DFT results

With DFT-HSE06, we obtain for Ba2TbReO6 (Fm-3m) (remark: 4f levels left out) a computed band gap of 0.7 eV.
Calculations on CaAgAs (P63/mmc) with DFT-r2SCAN yield a computed band gap of 0.1 eV.
With DFT-HSE06, we obtain for IrVSe4 (Cm) a computed band gap of 0.6 eV.
Calculations on Cu3Ru4O12 (Im-3) with DFT-HSE06 yield a computed band gap of 0.0 eV.
Calculations on Hf2ZrIrAu2Ga3 (Amm2) with DFT-r2SCAN yield a computed band gap of 0.0 eV.
With DFT-HSE06, we obtain for KCrF3 (I4/mcm) a computed band gap of 3.5 eV.
With DFT-HSE06, we obtain for C11H8Cl4N3ORe (P-1) a computed band gap of 2.0 eV.
Calculations on Y2Hf3Zn2 (R3m) with DFT-r2SCAN yield a computed band gap of 0.0 eV.
Calculations on C12H10Cl2N2 (P-1) with DFT-HSE06 yield a computed band gap of 3.4 eV.
Calculations on CrP3O9 (Cc) with DFT-HSE06 yield a computed band gap of 5.2 eV.
Calculations on Tl3AsBr6 (P2_1/c) with r2SCAN+rVV10 yield a computed band gap of 2.0 eV.
Calculations on Cd2PbAs2 (P-3m1) with DFT-HSE06 yield a computed band gap of 0.2 eV.
With DFT-HSE06, we obtain for LiAgTiF6 (P-31c) a computed band gap of 4.2 eV.
Calculations on C30H28S2 (P-1) with DFT-HSE06 yield a computed band gap of 3.5 eV.
With DFT-HSE06, we obtain for CsKSiOSe2 (P-1) a computed band gap of 3.7 eV.
Calculations on MnCrNbO6 (P4_2nm) with r2SCAN+U yield a computed band gap of 1.2 eV.